Simulation summary

Task: estimate the r2SCAN, calibrated result for Fe1 Ge2 La1 O7 in P2$_{1}$/c, monoclinic.
Answer: ⁵⁷Fe isomer shift 0.44 mm/s

Q: What does r2SCAN, calibrated give for Co2 Fe4 Se5 Te1 in Pm, monoclinic (element: Fe)?
A: The ⁵⁷Fe isomer shift is 0.46 mm/s.